First-principles data

Within r2SCAN+U, CoSbAsO6 [P-31c] is found to have a mean Bader basin volume (Co) of 9.8 Å³, a mean Bader basin volume (Sb) of 8.9 Å³, a mean Bader basin volume (As) of 5.9 Å³ and a mean Bader basin volume (O) of 12.1 Å³.
Rh3Ir2Pt4 [C2/m] was studied in r2SCAN, where its plasma frequency equals 6.25 eV, its rms Fermi velocity equals 3.87 ×10⁵ m/s, its resistivity times mean free path equals 5.31 ×10⁻¹⁶ Ω m², its lowest plasma frequency equals 5.66 eV, its highest plasma frequency equals 6.67 eV and its resistivity times mean free path along best axis equals 4.80 ×10⁻¹⁶ Ω m².
Rh2WIn [P4/mmm] was studied in r2SCAN, where its states at Fermi level with spin-orbit coupling equals 0.49 per eV per atom.
Within HSE06, Na2FeNiAs2 [P-4m2] is found to have a calculated least direct gap of 0.46 eV.
Within r2SCAN, Al3Sc3C [Fd-3m] is found to have an absorption of a small sphere in water (400 to 700 nm) of 12 μm²/μm³ and an absorption of a small sphere in water (700 to 1350 nm) of 6.7 μm²/μm³.
CsBBr4 [Cmcm] was studied in HSE06, where its calculated least direct gap equals 5.98 eV and its calculated band gap with spin-orbit coupling equals 5.89 eV.
Within r2SCAN+rVV10, C5H5Cl2CuNO [P21/c] is found to have an elastic constant (C11) of 35.4 GPa, an elastic constant (C12) of 11.0 GPa, an elastic constant (C13) of 12.9 GPa, an elastic constant (C22) of 26.1 GPa, an elastic constant (C23) of 7.4 GPa and an elastic constant (C33) of 15.3 GPa.
Within r2SCAN+rVV10, BiY3Sb2 [P-3m1] is found to have a resistivity times mean free path along worst axis of 72.8 ×10⁻¹⁶ Ω m².
C22H22MnN8O6S2 [P-1] was studied in r2SCAN+rVV10, where its calculated least direct gap equals 1.21 eV.
Within r2SCAN, Rh2TiHf [Fm-3m] is found to have an electrons per atom (filled shells, Hf 5d) of 2.9, a band centre from the Fermi level (filled shells, Hf 5d) of -3.47 eV, an electrons per atom (filled shells, Ti 3d) of 2.7, a band centre from the Fermi level (filled shells, Ti 3d) of -2.59 eV, an electrons per atom (filled shells, Rh 4d) of 8.3 and a band centre from the Fermi level (filled shells, Rh 4d) of -3.51 eV.
Au2Cs6I3Cl [C2/m] was studied in r2SCAN+rVV10, where its nearest neighbours (Cs–Cl) equals 3.51 Å, its nearest neighbours (Cs–Au) equals 3.60 Å and its nearest neighbours (Cs–I) equals 3.78 Å.
Zr2MnPd [P4/mmm] was studied in r2SCAN, where its magnetisation equals 0.28 T and its spin polarisation at Fermi level equals 19 %.
Sn2Pd9La [P4/mmm] was studied in r2SCAN, where its field gradient Vzz (La) equals -1.02 ×10²¹ V/m², its field gradient's asymmetry (La) equals 0.00, its quadrupole coupling size (La) equals 5.07 MHz, its highest NQR line (La) equals 1.09 MHz, its field gradient Vzz (Sn) equals -2.02 ×10²¹ V/m² and its field gradient's asymmetry (Sn) equals 0.00.
Within r2SCAN, RuTa2Zr [Immm] is found to have a mean Bader basin volume (Zr) of 13.7 Å³, a mean Bader basin volume (Ta) of 17.9 Å³ and a mean Bader basin volume (Ru) of 21.4 Å³.
Within r2SCAN, AgPd5La6 [Immm] is found to have an electrons per atom (filled shells, La 5d) of 2.1, a band centre from the Fermi level (filled shells, La 5d) of -2.21 eV, an electrons per atom (filled shells, La 4f) of 0.2, a band centre from the Fermi level (filled shells, La 4f) of -2.06 eV, an electrons per atom (filled shells, Pd 4d) of 9.2 and a band centre from the Fermi level (filled shells, Pd 4d) of -3.28 eV.
Within r2SCAN, GaPt4Ge [P4/mmm] is found to have an absorption of a small sphere in water (400 to 700 nm) of 18 μm²/μm³ and an absorption of a small sphere in water (700 to 1350 nm) of 4.6 μm²/μm³.